Simulation summary

At the PBEsol level, Lu1 Se4 Ta1 [P2/c] (+3.6% shear, axes [001] and [010]) shows a hole mass (harmonic mean over directions) of 0.309 m_e, an energy relative to the unstrained cell of 1.900 meV/atom and a shear stress of 0.757 GPa.

According to GLLB-SC, CH₄N₂Se [P4/nmm] has a hole mass (harmonic mean over directions) of 2.011 m_e.

According to r2SCAN, Ca1 O9 Sr2 Zr3 [Pm] (remark: doubtful) has a hole mass (harmonic mean over directions) of 2.990 m_e.

According to HSE06, Li2CrBr4 [C2/m] (-0.8% biaxial strain in the (010) plane) has a hole mass (harmonic mean over directions) of 2.300 m_e, a largest spin moment on one atom of 3.738 μB, an energy relative to the unstrained cell of 0.345 meV/atom and a mean in-plane stress, positive in tension of -0.271 GPa.

At the r2SCAN level, Cl1 Cs1 O2 [Cmcm] (under biaxial strain of -3% in the (100) plane) shows a hole mass (harmonic mean over directions) of 2.090 m_e.

According to r2SCAN+D3(BJ), C₃₁H₁₉N₃ [Cc] (under biaxial strain of -1.5% in the (001) plane) has a hole mass (harmonic mean over directions) of 4.203 m_e and a mean in-plane stress, positive in tension of -0.118 GPa.

At the LAK level, In2 Nb1 O8 Sb1 [P2] (remark: doubtful) shows a hole mass (harmonic mean over directions) of 2.077 m_e.

At the HSE06+D3(BJ) level, C₁₀H₆F₆N₂O₂ [P1̄] (remark: doubtful) shows a hole mass (harmonic mean over directions) of 7.005 m_e.